Simulation summary

Compound, Symmetry, System, Method, Remark, Result
Zn4PTe2Br, "Pmm2, orthorhombic", -, PBE, -, hole mass (harmonic mean over directions) 0.354 m_e
hexagonal close-packed Rh, -, -, PET-OMat-S (machine-learned potential), without LO-TO splitting, highest zone-center phonon 242 cm⁻¹
Ga3AlAs4, "Cm, monoclinic", +4.5% uniaxial strain along [001], GFN1-xTB (tight binding), -, "energy relative to the unstrained cell 9.435 meV/atom; uniaxial stress, positive in tension 2.965 GPa"
Ti2GeO6, "C2, monoclinic", -, PBEsol, doubtful, hole mass (harmonic mean over directions) 2.684 m_e
BaAl2NbO6, "R32, rhombohedral", -, PBEsol, -, density of states within about 0.2 eV of the Fermi level 0.522 states/eV per atom
Mg2SnGeO6, "R3, rhombohedral", +1.5% shear strain between [0001] and [11-20], PBE, -, theoretical band gap 3.0 eV
Ta4MoC5, "R-3m, rhombohedral", -1.5% biaxial strain in the (10-10) plane, CHGNet 0.3.0 (machine-learned potential), -, volume 11 Å³ per atom
WTi2VO8, "Pmmm, orthorhombic", -, PBE, -, density of states within about 0.4 eV of the Fermi level 0.490 states/eV per atom; spin polarisation near the Fermi level 54.29 %
Zr6CN3, "R3, rhombohedral", -, LDA, -, density of states within about 0.2 eV of the Fermi level 0.591 states/eV per atom
Ga2AlP2N, "P3m1, trigonal", -1.5% biaxial strain in the (11-20) plane, PBEsol, -, theoretical band gap 0.0 eV
VNiP, "F-43m, cubic", +2.4% shear strain between [001] and [110], PBE, -, magnetic moment 0.6 μB per atom
NbSTe, "P-6m2, hexagonal", -, rev-vdW-DF2, -, formation energy -0.8 eV per atom
L10 PtPd, P4/mmm, -0.75% biaxial strain in the (001) plane, PBE, -, "density of states within about 0.2 eV of the Fermi level 1.906 states/eV per atom; mean Fermi velocity 3.243 10⁵ m/s; energy relative to the unstrained cell 1.155 meV/atom; mean in-plane stress, positive in tension -1.584 GPa"
Cu2SnS3, "Cm, monoclinic", +1% uniaxial strain along [100], PBEsol, -, "density of states within about 0.4 eV of the Fermi level 0.352 states/eV per atom; energy relative to the unstrained cell 0.344 meV/atom; uniaxial stress, positive in tension 0.548 GPa"
HfTiO4, "C2/m, monoclinic", +1% biaxial strain in the (010) plane, r2SCAN+D3(BJ)-ATM, -, volume 13 Å³ per atom
HfTe2, "P-3m1, trigonal", "-4.5% uniaxial strain along [1-100], other dimensions held", LDA+SOC, -, density of states within about 0.2 eV of the Fermi level 0.355 states/eV per atom; mean Fermi velocity 5.330 10⁵ m/s